Q: What does r2SCAN give for Y3Pd3Al8 (Immm, #71)?
A: The heat of formation is -0.73 eV per atom.

Q: What does r2SCAN+rVV10 give for HgIBr (Cmc21)?
A: The heat of formation is -0.43 eV per atom.